| Formula | Space group | System | Method | Remark | Result |
|---|---|---|---|---|---|
| Sr2YTaO6 | P21/c | O vacancy, site 4e at 0.18 0.02 0.27 | r2SCAN with HSE06 band edges | further charges may be stable | no. of unpaired e⁻ (charge +2) 0.00; no. of unpaired e⁻ (charge +1) 1; no. of unpaired e⁻ (charge 0) 0.00 |
| witherite (BaCO3) | Pnma | Cl on O's site, site 4c at 0.09 0.25 0.6 | r2SCAN with HSE06 band edges | - | no. of unpaired e⁻ (charge +1) 0.00; no. of unpaired e⁻ (charge 0) 1; no. of unpaired e⁻ (charge -1) 0.00 |
| In2Sc6O | Fm-3m, No. 225 | isolated Cu solute atom | DFT (r2SCAN) | it replaces In | ΔH_soln (at solute saturation) 0.90 eV; volume change -8.2 Å³ per solute atom |
| cinnabar mercuric telluride | - | - | r2SCAN+rVV10 | - | nearest-neighbour bond length d(Hg–Te) 2.73 angstrom |